First-principles data

r2SCAN meta-GGA predicts that an O atom (neighbours Ga at 1.81 Å (which has 4 O), Zn at 1.93 Å (5 O), In at 2.20 Å (4 O); 2.78 Å from the defect) at interstitial H (charge -1; as H on metal; nearest metals In at 1.8 Å, In at 2.8 Å, Ga at 3.0 Å, Zn at 3.2 Å and In at 3.3 Å) in low-density non-crystalline InGaZnO4 (mass density 5.24 g/cm³) (remark: not checked against measurements; a learned potential made the glass; usually not the lowest form at this charge; includes a lasting rearrangement of the glass; without the cell's charged background, about 0.2 eV higher per unit of positive charge; with the core hole its sign may differ) has an O 1s binding energy shift in the initial-state approximation, relative to the O mean in the pristine film of -0.31 eV and a change in the atom's initial-state O 1s binding energy on introducing the defect of -0.57 eV.